DFT results

reaction Si(OH)₃-SiH₃ + OH⁻ (Si-Si cleavage, aqueous, Si cluster model), 1 further explicit water, etchant at 1 mol/L, associative path by ωB97M-V/C-PCM//B3LYP-D4 (remark: this method missed its lab check; the change with temperature is unreliable; with so few waters the separated reactants lie too high, so the etchant seems too reactive) → decadic logarithm of the Eyring–Polanyi rate per bond in s⁻¹ at 80 °C with etchant at 1 mol dm⁻³ 6.6
aqueous-phase scission of the tin–oxygen bond in Sn(OH)₃-OSn(OH)₃ (a molecular model for SnO₂) by the OH⁻ ion, with 3 extra water molecules treated explicitly, 1 mol L⁻¹ etchant, via hydrolysis by PBE0-D3(BJ)/SMD//B3LYP-D4 (remark: this method missed its lab check; the change with temperature is unreliable; the metal has fewer neighbors than in many solids, so may react far more easily than its film; the metal may hold too few waters; ωB97M-V's barriers on metals are below measured ones; forms with a further bridge, which can be much lower, were left out) → decadic logarithm of the Eyring–Polanyi rate per bond in s⁻¹ at 80 °C with etchant at 1 mol dm⁻³ 6.9
reaction Si(SiH₃)₂(OH)-SiH₃ + OH⁻ (Si-Si cleavage, aqueous, Si cluster model), 1 further explicit water, etchant at 1 mol/L, associative path by LC-ωPBE-D3(BJ)/SMD//B3LYP-D4 (remark: this method missed its lab check; the change with temperature is unreliable; with so few waters the separated reactants lie too high, so the etchant seems too reactive) → decadic logarithm of the Eyring–Polanyi rate per bond in s⁻¹ at 80 °C with etchant at 1 mol dm⁻³ 3.8
aqueous cleavage of the Si-O bond of Si(CH3)3-OSi(CH3)2(OSi(CH3)3) by acid hydrolysis with H3O⁺, 3 additional explicit water molecules, 1 M etchant, direct pathway without adduct formation by PBE0-D3(BJ)/SMD//B3LYP-D4 (remark: this method missed its lab check; the change with temperature is unreliable; probably too high, as the hydronium must stay beside the bond) → decadic logarithm of the Eyring–Polanyi rate per bond in s⁻¹ at 80 °C with etchant at 1 mol dm⁻³ -2.1, decadic logarithm of the Eyring–Polanyi rate per bond in s⁻¹ at 160 °C with etchant at 1 mol dm⁻³ -0.8
hydrolysis of the Si–Ge bond in the SiGe cluster model Si(GeH₃)₃-GeH₃ by H2O in aqueous solution, direct mechanism in pure water, no adduct, 3 extra explicit H2O by ωB97M-V/C-PCM//B3LYP-D4 (remark: this method missed its lab check; the change with temperature is unreliable; rough, as its top isn't a saddle; ωB97M-V's barriers for Ge and SiGe are far above those from measured etch rates) → log10(k_Eyring/s⁻¹) per bond at 80 °C in pure water -12.7, log10(k_Eyring/s⁻¹) per bond at 160 °C in pure water -9.3
Ge–Si bond oxidation in Ge(SiH₃)₂F-SiH₃ (SiGe model cluster) by aqueous HO₂⁻, 3 additional explicit water molecules, 1 M etchant, stepwise oxidation by PBE0-D3(BJ)/SMD//B3LYP-D4 (remark: this method missed its lab check; the change with temperature is unreliable; ωB97M-V's barriers for Ge and SiGe are far above those from measured etch rates) → decadic logarithm of the Eyring–Polanyi rate per bond in s⁻¹ at 80 °C with etchant at 1 mol dm⁻³ 7.4
SiF-Si + HF₂⁻ reaction in water (Si–Si cleavage, (111)-like corner of the H-capped Si10 cage), 1 M etchant, 3 more waters treated explicitly, associative channel by r²SCAN-D4/SMD//B3LYP-D4 (remark: this method missed its lab check; the change with temperature is unreliable) → decadic logarithm of the Eyring–Polanyi rate per bond in s⁻¹ at 80 °C with etchant at 1 mol dm⁻³ -0.5
aqueous cleavage of the Si-C bond of Si(OH)3-CH2SiH3 (a cluster model of SiC or SiCO) by two HF, 3 extra explicit H2O, [preassociated etchant] = 1 M, associative mechanism by LC-ωPBE-D3(BJ)/SMD//B3LYP-D4 (remark: this method missed its lab check; the change with temperature is unreliable) → log₁₀(k_TST/s⁻¹) per bond (80 °C, [preassociated etchant] = 1 M) -13.8
aqueous cleavage of the Si-O bond of Si(CH3)3-OSi(OH)3 (a cluster model of a silylated oxide or low-k film) by water (helped by ethylenediamine), 1 M etchant, 3 more waters treated explicitly, associative channel by PBE0-D3(BJ)/SMD//B3LYP-D4 (remark: this method missed its lab check; the change with temperature is unreliable) → decadic logarithm of the Eyring–Polanyi rate per bond in s⁻¹ at 80 °C with etchant at 1 mol dm⁻³ -2.0
aqueous cleavage of the Si-O bond of SiF2-O in the ring SiF2O(SiH2O)3 (a cluster model of SiO2) by HF2⁻, 1 M etchant, 3 more waters treated explicitly, associative channel by LC-ωPBE-D3(BJ)/SMD//B3LYP-D4 (remark: this method missed its lab check; the change with temperature is unreliable) → decadic logarithm of the Eyring–Polanyi rate per bond in s⁻¹ at 80 °C with etchant at 1 mol dm⁻³ 6.6
aqueous-phase Ge–H bond cleavage by H2O in a Ge(GeH₃)₂(OH)–H cluster representing germanium, direct mechanism in pure water, no adduct, 3 extra explicit H2O by LC-ωPBE-D3(BJ)/SMD//B3LYP-D4 (remark: this method missed its lab check; the change with temperature is unreliable; ωB97M-V's barriers for Ge and SiGe are far above those from measured etch rates) → log10(k_Eyring/s⁻¹) per bond at 80 °C in pure water -12.3, log10(k_Eyring/s⁻¹) per bond at 160 °C in pure water -9.2
GeH₂F-GeH₃ + HO₂⁻ reaction (aqueous Ge-Ge oxidation, cluster model of Ge), 3 additional explicit water molecules, 1 M etchant, stepwise oxidation by ωB97M-V/C-PCM//B3LYP-D4 (remark: this method missed its lab check; the change with temperature is unreliable; probably too high, as this functional overestimates saddles with a long O-O bond; ωB97M-V's barriers for Ge and SiGe are far above those from measured etch rates) → decadic logarithm of the Eyring–Polanyi rate per bond in s⁻¹ at 80 °C with etchant at 1 mol dm⁻³ -0.1
aq. Cl₂ oxidation of GeH₂(SiH₃)-SiH₃ (Ge-Si bond, SiGe cluster model), concerted oxidation with 3 additional explicit waters, etchant concentration 1 mol L⁻¹ by ωB97M-V/C-PCM//B3LYP-D4 (remark: this method missed its lab check; the change with temperature is unreliable; ωB97M-V's barriers for Ge and SiGe are far above those from measured etch rates) → decadic logarithm of the Eyring–Polanyi rate per bond in s⁻¹ at 80 °C with etchant at 1 mol dm⁻³ -5.1
aqueous oxidation of the Si-H bond of Si(SiH3)3-H (a cluster model of silicon) by H2O2 with HCl, +3 explicit H2O, [preassociated etchant] = 1 M, one-step oxidation by r²SCAN-D4/SMD//B3LYP-D4 (remark: this method missed its lab check; the change with temperature is unreliable) → log₁₀(k_TST/s⁻¹) per bond (80 °C, [preassociated etchant] = 1 M) -1.1
aqueous cleavage of the Sn-O bond of Sn(OH)3-OIn(OH)2(H2O) (a cluster model of an oxide of In, Ga, Zn or Sn, such as IGZO or ITO) by OH⁻, with 3 extra water molecules treated explicitly, 1 mol L⁻¹ etchant, via hydrolysis by r²SCAN-D4/SMD//B3LYP-D4 (remark: this method missed its lab check; the change with temperature is unreliable; the metal has fewer neighbors than in many solids, so may react far more easily than its film; the metal may hold too few waters; ωB97M-V's barriers on metals are below measured ones; forms with a further bridge, which can be much lower, were left out) → decadic logarithm of the Eyring–Polanyi rate per bond in s⁻¹ at 80 °C with etchant at 1 mol dm⁻³ 6.8
Si-Si bond cleavage in Si(SiH₃)F₂-SiH₃ (a cluster model of silicon) by HF in aqueous solution, 1 M etchant, 2 more waters treated explicitly, associative channel by PBE0-D3(BJ)/SMD//B3LYP-D4 (remark: this method missed its lab check; the change with temperature is unreliable) → decadic logarithm of the Eyring–Polanyi rate per bond in s⁻¹ at 80 °C with etchant at 1 mol dm⁻³ -2.1
aqueous cleavage of the Si-O bond of Si(OH)3-OAl(OH)3⁻ (a cluster model of a silicate of Al) by OH⁻, 1 M etchant, 3 more waters treated explicitly, associative channel by r²SCAN-D4/SMD//B3LYP-D4 (remark: this method missed its lab check; the change with temperature is unreliable; continuum solvation is poor at so high a charge; the metal has fewer neighbors than in many solids, so may react far more easily than its film; the metal may hold too few waters; forms with a further bridge, which can be much lower, were left out) → decadic logarithm of the Eyring–Polanyi rate per bond in s⁻¹ at 80 °C with etchant at 1 mol dm⁻³ 1.0
Si–H bond-breaking reaction of Si(OSiH₃)(SiH₃)₂–H, a cluster model for native SiO_x on Si, with OH⁻(aq), 1 M etchant, 3 more waters treated explicitly, associative channel by r²SCAN-D4/SMD//B3LYP-D4 (remark: this method missed its lab check; the change with temperature is unreliable; rough, as its top isn't a saddle) → decadic logarithm of the Eyring–Polanyi rate per bond in s⁻¹ at 80 °C with etchant at 1 mol dm⁻³ 6.2
the aqueous cleavage of the Si-Ge bond of Si(GeH3)3-GeH3 (a cluster model of SiGe) by HF, 3 further explicit waters, etchant at 1 mol/L, associative path by r²SCAN-D4/SMD//B3LYP-D4 (remark: this method missed its lab check; the change with temperature is unreliable; rough, as its top isn't a saddle; ωB97M-V's barriers for Ge and SiGe are far above those from measured etch rates) → decadic logarithm of the Eyring–Polanyi rate per bond in s⁻¹ at 80 °C with etchant at 1 mol dm⁻³ -7.1
the aqueous cleavage of the Si-N bond of Si(NH2)3-NHSiF3 (a cluster model of silicon nitride) by HF with H3O⁺, 3 further explicit waters, etchant at 1 mol/L, its parts already together, associative path by ωB97M-V/C-PCM//B3LYP-D4 (remark: this method missed its lab check; the change with temperature is unreliable; probably overstates the barrier, as another protonated group would leave first; ωB97M-V's Si-N barriers are far below those from measured etch rates) → log₁₀(k_TST/s⁻¹) per bond (80 °C, [preassociated etchant] = 1 M) -1.2
aqueous cleavage of the Sn-O bond of Sn(CH3)(OH)2-OSn(OH)2CH3 (a cluster model of a tin-oxo resist) by H2O2 (keeping its O-O bond), pathway with the entering group first bound to the metal, at 1 M etchant with 3 more explicit waters by r²SCAN-D4/SMD//B3LYP-D4 (remark: this method missed its lab check; the change with temperature is unreliable; the metal has fewer neighbors than in many solids, so may react far more easily than its film; the metal may hold too few waters; ωB97M-V's barriers on metals are below measured ones; forms with a further bridge, which can be much lower, were left out) → decadic logarithm of the Eyring–Polanyi rate per bond in s⁻¹ at 80 °C with etchant at 1 mol dm⁻³ 8.9
Si–Si backbond rupture by HF₂⁻ in an aqueous medium at a Si(100) site modeled as Si(OH)F-Si on an edge of a Si10 cage with H termination, 1 M etchant, 3 more waters treated explicitly, associative channel by r²SCAN-D4/SMD//B3LYP-D4 (remark: this method missed its lab check; the change with temperature is unreliable) → decadic logarithm of the Eyring–Polanyi rate per bond in s⁻¹ at 80 °C with etchant at 1 mol dm⁻³ 7.2
oxidation of the Si-Si bond in the silicon cluster model SiH(SiH₃)₂-SiH₃ by HOCl in aqueous solution, concerted oxidation with 3 additional explicit waters, etchant concentration 1 mol L⁻¹ by PBE0-D3(BJ)/SMD//B3LYP-D4 (remark: this method missed its lab check; the change with temperature is unreliable) → decadic logarithm of the Eyring–Polanyi rate per bond in s⁻¹ at 80 °C with etchant at 1 mol dm⁻³ -2.2
aqueous-phase rupture of the Si–O linkage in Si(OH)₂F-OSi(OH)₃, a cluster mimicking SiO₂, by HF₂⁻ in the presence of NH₄⁺, 3 extra explicit H2O, [preassociated etchant] = 1 M, associative mechanism by PBE0-D3(BJ)/SMD//B3LYP-D4 (remark: this method missed its lab check; the change with temperature is unreliable) → log₁₀(k_TST/s⁻¹) per bond (80 °C, [preassociated etchant] = 1 M) 4.6
hydrolysis of the Ge–O bond in the GeO₂ cluster model GeCl₂(OH)-OGeH₃ by H2O in aqueous solution, associative mechanism, in pure water, 3 extra water molecules treated explicitly by ωB97M-V/C-PCM//B3LYP-D4 (remark: this method missed its lab check; the change with temperature is unreliable) → log10(k_Eyring/s⁻¹) per bond at 80 °C in pure water 7.1, log10(k_Eyring/s⁻¹) per bond at 160 °C in pure water 6.5
B-O bond-breaking reaction of water with the borosilicate glass model B(OH)₂-OSi(OH)₃ in aqueous solution (aided by HF), 1 M etchant, 3 more waters treated explicitly, associative channel by PBE0-D3(BJ)/SMD//B3LYP-D4 (remark: this method missed its lab check; the change with temperature is unreliable) → decadic logarithm of the Eyring–Polanyi rate per bond in s⁻¹ at 80 °C with etchant at 1 mol dm⁻³ 3.3
aqueous cleavage of the Si-O bond of Si(OH)2-O in the ring Si(OH)2O(Si(OH)2O)3 (a cluster model of SiO2) by water (helped by H3PO4), 1 M etchant, 3 more waters treated explicitly, associative channel by r²SCAN-D4/SMD//B3LYP-D4 (remark: this method missed its lab check; the change with temperature is unreliable) → decadic logarithm of the Eyring–Polanyi rate per bond in s⁻¹ at 80 °C with etchant at 1 mol dm⁻³ 1.2, decadic logarithm of the Eyring–Polanyi rate per bond in s⁻¹ at 160 °C with etchant at 1 mol dm⁻³ 3.1
Si–C bond oxidation by H₂O₂ in aqueous solution for the Si(OH)₃-CH₃ cluster model of low-k organosilicate glass, 3 additional explicit water molecules, 1 M etchant, stepwise oxidation by ωB97M-V/C-PCM//B3LYP-D4 (remark: this method missed its lab check; the change with temperature is unreliable; probably too high, as this functional overestimates saddles with a long O-O bond) → decadic logarithm of the Eyring–Polanyi rate per bond in s⁻¹ at 80 °C with etchant at 1 mol dm⁻³ -14.7
Si–C bond oxidation by H₂O₂ in aqueous solution for the SiF₃-CH₃ cluster model of low-k organosilicate glass, 3 additional explicit water molecules, 1 M etchant, stepwise oxidation by r²SCAN-D4/SMD//B3LYP-D4 (remark: this method missed its lab check; the change with temperature is unreliable) → decadic logarithm of the Eyring–Polanyi rate per bond in s⁻¹ at 80 °C with etchant at 1 mol dm⁻³ -0.4
aqueous cleavage of the Si-O bond of SiF3-OGe(OH)3 (a cluster model of SiGe's oxide) by water (helped by H3PO4), 1 M etchant, 3 more waters treated explicitly, associative channel by PBE0-D3(BJ)/SMD//B3LYP-D4 (remark: this method missed its lab check; the change with temperature is unreliable) → decadic logarithm of the Eyring–Polanyi rate per bond in s⁻¹ at 80 °C with etchant at 1 mol dm⁻³ 4.7, decadic logarithm of the Eyring–Polanyi rate per bond in s⁻¹ at 160 °C with etchant at 1 mol dm⁻³ 3.9
the aqueous cleavage of the Ga-N bond of Ga(OH)2(H2O)-NH2 (a cluster model of GaN) by OH⁻, 3 further explicit waters, etchant at 1 mol/L, hydrolysis by ωB97M-V/C-PCM//B3LYP-D4 (remark: this method missed its lab check; the change with temperature is unreliable; the metal has fewer neighbors than in many solids, so may react far more easily than its film; the metal may hold too few waters; ωB97M-V's barriers on metals are below measured ones) → decadic logarithm of the Eyring–Polanyi rate per bond in s⁻¹ at 80 °C with etchant at 1 mol dm⁻³ 12.8
HF₂⁻-mediated Si–N bond breaking in the Si(NH₂)F₂-NHSiH₃ cluster model of silicon nitride in water, 1 M etchant, 3 more waters treated explicitly, associative channel by LC-ωPBE-D3(BJ)/SMD//B3LYP-D4 (remark: this method missed its lab check; the change with temperature is unreliable; ωB97M-V's Si-N barriers are far below those from measured etch rates) → decadic logarithm of the Eyring–Polanyi rate per bond in s⁻¹ at 80 °C with etchant at 1 mol dm⁻³ 5.7